First-principles data

Crystal & Case & Theory & Remark & Result \\
\hline
La in place of Hf at the head-to-tail 90° domain wall on (011) in polar orthorhombic (Pca21) HfO2 & a twin that exchanges b and c, by the operation (a,c,b), charge -1, defect at (0.5, 0.5, 0) of the non-polar parent's cell, one defect per 74 Å² of wall, wall moving with oxygen staying in its cation tetrahedron & r2SCAN+rVV10 & not checked against measurements; the periodic cell distorts the wall's potential step; the wall slides freely from some places; uncorrected for its images' field, which can attract the wall & highest overall climb for the wall to pass the defect (easier direction) 0.482 eV; highest overall climb for the wall to pass the defect (harder direction) 0.552 eV \\
Ta in place of Hf paired with N in place of O at the 180° domain wall on (010) in polar orthorhombic (Pca21) HfO2 & with the tetragonal pattern kept and the polar layers in register, charge 0, defect at (0, 0, 0) and (0.25, -0.25, 0.25) of the non-polar parent's cell, 3-fold O site, one defect per 53 Å² of wall, wall moving with oxygen staying in its cation tetrahedron & LDA on r2SCAN+rVV10 geometries & not checked against measurements & highest overall climb for the wall to pass the defect (easier direction) 0.299 eV; highest overall climb for the wall to pass the defect (harder direction) 0.773 eV; barrier for the same area of wall without the defect 0.191 eV \\
Al in place of Hf paired with a vacancy of O at the head-to-tail 90° domain wall on (011) in polar orthorhombic (Pca21) HfO2 & a twin that exchanges b and c, by the operation (a,c,b), charge +1, defect at (0, 0, 0) and (0.25, -0.25, -0.25) of the non-polar parent's cell, 3-fold O site, one defect per 74 Å² of wall, wall moving with oxygen staying in its cation tetrahedron & r2SCAN+rVV10 & not checked against measurements; the periodic cell distorts the wall's potential step; the wall slides freely from some places; only estimated from the clean wall's barrier; uncorrected for its images' field, which can attract the wall & highest overall climb for the wall to pass the defect (easier direction) 0.946 eV; highest overall climb for the wall to pass the defect (harder direction) 0.946 eV \\
co-substituted Sc_Al–O_N pair at the 180° (11$\bar{2}$0) DW in wurtzite-phase AlN & inversion domain boundary of armchair type, boundary area per complex 107 Å², charge state +1, constituents at (0.333, 0.667, 0) and (-0.333, 0.333, 0) in the nonpolar reference structure, boundary forced to stay flat as it advances & PBEsol on r2SCAN+rVV10 geometries & not checked against measurements; uncorrected for its images' field, which can attract the wall & highest overall climb for the wall to pass the defect (easier direction) 2.039 eV; highest overall climb for the wall to pass the defect (harder direction) 2.077 eV \\
Al_Hf–V_O pair at the 180° (010) DW in polar o-phase Hf$_{0.5}$Zr$_{0.5}$O$_2$ (Pca2_1) & one defect pair of net charge +1 per 53 Å² of wall, located at (0, 0, 0) and (-0.25, -0.25, -0.25) of the non-polar parent cell, 3-coordinate oxygen site, cation species alternating plane by plane along c, tetragonal pattern conserved, polar layers in registry, oxygen remaining in its tetrahedral cation cage during wall motion & r2SCAN on r2SCAN+rVV10 geometries & not checked against measurements; the defect partly reverses its neighbours; the wall slides freely from some places; only estimated from the clean wall's barrier; uncorrected for its images' field, which can attract the wall & highest overall climb for the wall to pass the defect (easier direction) 0.991 eV; highest overall climb for the wall to pass the defect (harder direction) 1.603 eV \\
Sc in place of Al paired with Sc in place of Al at the 180° domain wall on (10-10) in wurtzite AlN & the zigzag inversion boundary IDB*, charge 0, defect at (0.333, 0.667, 0) and (-0.667, -0.333, 0) of the non-polar parent's cell, one defect per 185 Å² of wall, wall moving held flat & PBEsol on r2SCAN+rVV10 geometries & not checked against measurements & highest overall climb for the wall to pass the defect (easier direction) 5.677 eV; highest overall climb for the wall to pass the defect (harder direction) 5.678 eV; barrier for the same area of wall without the defect 5.594 eV \\
B in place of Ga paired with Sc in place of Ga at the 180° domain wall on (10-10) in wurtzite GaN & the zigzag inversion boundary IDB*, charge 0, defect at (0.333, 0.667, 0) and (-0.667, -0.333, 0) of the non-polar parent's cell, one defect per 99 Å² of wall, wall moving held flat & HSE06 on r2SCAN+rVV10 geometries & not checked against measurements & highest overall climb for the wall to pass the defect (easier direction) 3.695 eV; highest overall climb for the wall to pass the defect (harder direction) 3.695 eV; barrier for the same area of wall without the defect 3.425 eV \\
Si-for-Hf substitution at the (010)-plane 180° ferroelectric domain wall in o-phase (Pca2_1) HfO$_2$ & with the tetragonal pattern kept and the polar layers in register, at -1% biaxial strain across the polar axis, charge 0, defect at (0, 0, 0) of the non-polar parent's cell, one defect per 53 Å² of wall, wall moving with oxygen staying in its cation tetrahedron & PBEsol on r2SCAN+rVV10 geometries & not checked against measurements; the wall slides freely from some places & highest overall climb for the wall to pass the defect (easier direction) 0.885 eV; highest overall climb for the wall to pass the defect (harder direction) 0.887 eV \\
Ti-for-Hf substitution at the (100)-plane 180° ferroelectric domain wall in o-phase (Pca2_1) Hf$_{0.5}$Zr$_{0.5}$O$_2$ & with the tetragonal pattern reversed and the polar layers in register, cations ordered in planes that alternate along c, charge 0, defect at (0, 0, 0) of the non-polar parent's cell, one defect per 51 Å² of wall, wall moving with oxygen crossing the cation plane & PBEsol on r2SCAN+rVV10 geometries & not checked against measurements; the wall slides freely from some places & highest overall climb for the wall to pass the defect (easier direction) 0.239 eV; highest overall climb for the wall to pass the defect (harder direction) 0.249 eV \\
Si-for-Zr substitution at the (100)-plane 180° ferroelectric domain wall in o-phase (Pca2_1) ZrO$_2$ & tetragonal order retained and polar layers in registry across the DW, defect charge 0, site (0, 0, 0) of the nonpolar reference cell, 1 defect/51 Å² of DW, DW propagation by intra-tetrahedral O displacement & HSE06 on r2SCAN+rVV10 geometries & not checked against measurements; the defect partly reverses its neighbours; the wall slides freely from some places; the fixed cell favours places midway through a step; depends on the cell's width; a well on the path isn't counted; only estimated from the clean wall's barrier & highest overall climb for the wall to pass the defect (easier direction) 0.472 eV; highest overall climb for the wall to pass the defect (harder direction) 0.846 eV \\
V_O at the 180° (010) domain wall in orthorhombic Pca2_1 HfO$_2$ & defect of charge +2 at the 4-coordinated O site (0.25, 0.25, 0.25) in paraelectric parent coordinates, one per 53 Å² of wall, tetragonal pattern unreversed, polar layers unshifted, oxygen staying within its cation tetrahedron as the wall advances & HSE06 on r2SCAN+rVV10 geometries & not checked against measurements; the wall slides freely from some places; uncorrected for its images' field, which can attract the wall & highest overall climb for the wall to pass the defect (easier direction) 0.985 eV; highest overall climb for the wall to pass the defect (harder direction) 0.988 eV \\
iron substituted for titanium at the head-to-tail 90° (101) domain boundary in tetragonal PbTiO$_3$ & charge state -1, defect at fractional coordinates (0.5, 0.5, 0.5) of the nonpolar parent cell, one defect per 89 Å² of domain wall & r2SCAN on r2SCAN+rVV10 geometries & not checked against measurements; the periodic cell distorts the wall's potential step; uncorrected for its images' field, which can attract the wall; a lower bound & highest overall climb for the wall to pass the defect (easier direction) 0.094 eV; highest overall climb for the wall to pass the defect (harder direction) 0.100 eV \\
La-for-Hf substitution at the (110)-plane 180° ferroelectric domain wall in o-phase (Pca2_1) Hf$_{0.5}$Zr$_{0.5}$O$_2$ & with the tetragonal pattern reversed and the polar layers in register, cations ordered in planes that alternate along c, charge -1, defect at (0, 0, 0) of the non-polar parent's cell, one defect per 74 Å² of wall, wall moving with oxygen crossing the cation plane & LDA on r2SCAN+rVV10 geometries & not checked against measurements; the wall slides freely from some places; depends on the cell's width; uncorrected for its images' field, which can attract the wall & highest overall climb for the wall to pass the defect (easier direction) 0.422 eV; highest overall climb for the wall to pass the defect (harder direction) 0.460 eV \\
associated pair of Mg-on-Al and Hf-on-Al defects in wurtzite AlN, located at the 180° domain wall with wall plane (10$\bar{1}$0) & IDB* zigzag wall, q = 0, defect sites (0.333, 0.667, 0) and (-0.333, 0.333, -0.5) in the paraelectric reference cell, 93 Å² of wall per defect, wall kept planar as it moves & HSE06 on r2SCAN+rVV10 geometries & not checked against measurements & highest overall climb for the wall to pass the defect (easier direction) 3.123 eV; highest overall climb for the wall to pass the defect (harder direction) 3.219 eV; barrier for the same area of wall without the defect 3.071 eV \\
N-site O impurity paired with one Al vacancy at the (21$\bar{3}$0) wall between 180° domains in wurtzite AlN & IDB* wall with one kink per 2.5 unit cells, moving by kink propagation, q = -2, defect sites (0.333, 0.667, 0) and (-0.333, 0.333, 0) in the non-polar parent cell, wall area per defect 82 Å² & PBEsol on r2SCAN+rVV10 geometries & not checked against measurements; uncorrected for its images' field, which can attract the wall & highest overall climb for the wall to pass the defect (easier direction) 1.584 eV; highest overall climb for the wall to pass the defect (harder direction) 1.677 eV \\
vacancy of Pb at the head-to-tail 90° domain wall on (101) in tetragonal PbTiO3 & charge state -2, defect at fractional coordinates (0, 0, 0) of the nonpolar parent cell, one defect per 89 Å² of domain wall & r2SCAN on r2SCAN+rVV10 geometries & not checked against measurements; the periodic cell distorts the wall's potential step; uncorrected for its images' field, which can attract the wall; a lower bound & highest overall climb for the wall to pass the defect (easier direction) 0.161 eV; highest overall climb for the wall to pass the defect (harder direction) 0.256 eV \\
F in place of O at the head-to-tail 90° domain wall on (101) in tetragonal PbTiO3 & charge +1, defect at (0.5, 0, 0.5) of the non-polar parent's cell, one defect per 89 Å² of wall & PBEsol on r2SCAN+rVV10 geometries & not checked against measurements; the periodic cell distorts the wall's potential step; uncorrected for its images' field, which can attract the wall; a lower bound & highest overall climb for the wall to pass the defect (easier direction) 0.114 eV; highest overall climb for the wall to pass the defect (harder direction) 0.181 eV \\
Sc_Ga–Sc_Ga complex at the 180° (21$\bar{3}$0) DW in wurtzite-phase GaN & IDB* wall with one kink per 2.5 unit cells, moving by kink propagation, q = 0, defect sites (0.333, 0.667, 0) and (-0.333, 0.333, -0.5) in the non-polar parent cell, wall area per defect 87 Å² & LDA on r2SCAN+rVV10 geometries & not checked against measurements & highest overall climb for the wall to pass the defect (easier direction) 1.440 eV; highest overall climb for the wall to pass the defect (harder direction) 1.442 eV; barrier for the same area of wall without the defect 1.146 eV \\
co-substituted Si_Al–C_N pair at the 180° (10$\bar{1}$0) DW in wurtzite-phase AlN & IDB* zigzag wall, q = 0, defect sites (0.333, 0.667, 0) and (-0.333, 0.333, 0) in the paraelectric reference cell, 93 Å² of wall per defect, wall kept planar as it moves & r2SCAN+rVV10 & not checked against measurements & highest overall climb for the wall to pass the defect (easier direction) 3.414 eV; highest overall climb for the wall to pass the defect (harder direction) 3.468 eV; barrier for the same area of wall without the defect 3.109 eV \\
Sr-for-Hf substitution at the (010)-plane 180° ferroelectric domain wall in o-phase (Pca2_1) HfO$_2$ & tetragonal order retained and polar layers in registry across the DW, defect charge -2, site (0, 0, 0) of the nonpolar reference cell, 1 defect/53 Å² of DW, DW propagation by intra-tetrahedral O displacement & r2SCAN+rVV10 & not checked against measurements; the wall slides freely from some places; uncorrected for its images' field, which can attract the wall & highest overall climb for the wall to pass the defect (easier direction) 0.465 eV; highest overall climb for the wall to pass the defect (harder direction) 0.483 eV \\
Y in place of Hf at the 180° domain wall on (010) in polar orthorhombic (Pca21) HfO2 & with the tetragonal pattern kept and the polar layers in register, at -1% biaxial strain across the polar axis, charge -1, defect at (0, 0, 0) of the non-polar parent's cell, one defect per 53 Å² of wall, wall moving with oxygen staying in its cation tetrahedron & LDA on r2SCAN+rVV10 geometries & not checked against measurements; uncorrected for its images' field, which can attract the wall & highest overall climb for the wall to pass the defect (easier direction) 0.431 eV; highest overall climb for the wall to pass the defect (harder direction) 0.634 eV \\
indium substituted for titanium at the head-to-tail 90° (101) domain boundary in tetragonal PbTiO$_3$ & charge state -1, defect at fractional coordinates (0.5, 0.5, 0.5) of the nonpolar parent cell, one defect per 89 Å² of domain wall & PBEsol on r2SCAN+rVV10 geometries & not checked against measurements; the periodic cell distorts the wall's potential step; uncorrected for its images' field, which can attract the wall; a lower bound & highest overall climb for the wall to pass the defect (easier direction) 0.150 eV; highest overall climb for the wall to pass the defect (harder direction) 0.150 eV \\
Al_Zr–V_O pair at the 180° (100) DW in polar o-phase ZrO$_2$ (Pca2_1) & with the tetragonal pattern reversed and the polar layers in register, charge +1, defect at (0, 0, 0) and (-0.25, -0.25, 0.25) of the non-polar parent's cell, 3-fold O site, one defect per 51 Å² of wall, wall moving with oxygen crossing the cation plane & PBEsol on r2SCAN+rVV10 geometries & not checked against measurements; the wall slides freely from some places; uncorrected for its images' field, which can attract the wall & highest overall climb for the wall to pass the defect (easier direction) 0.822 eV; highest overall climb for the wall to pass the defect (harder direction) 0.958 eV \\
Y_Zr–V_O pair at the 180° (100) DW in polar o-phase ZrO$_2$ (Pca2_1) & with the tetragonal pattern reversed and the polar layers in register, charge +1, defect at (0, 0, 0) and (0.25, -0.25, -0.25) of the non-polar parent's cell, 3-fold O site, one defect per 51 Å² of wall, wall moving with oxygen crossing the cation plane & PBEsol on r2SCAN+rVV10 geometries & not checked against measurements; the wall slides freely from some places; a well on the path isn't counted; uncorrected for its images' field, which can attract the wall & highest overall climb for the wall to pass the defect (easier direction) 0.975 eV; highest overall climb for the wall to pass the defect (harder direction) 1.114 eV \\